Calculated properties

Within r2SCAN+rVV10//rev-vdW-DF2, cleavage of C₂H₂* to 2 CH* on Al/Co-terminated CoAl(110) at 4.4 CO nm⁻² precoverage (surface cell area 0.91 nm²) (remark: not checked against measurements; the energy of spin polarization is rev-vdW-DF2's; the slab's lower magnetic state isn't used) is found to have a reaction energy relative to isolated adsorbed species, without coadsorbate interactions of 0.67 eV.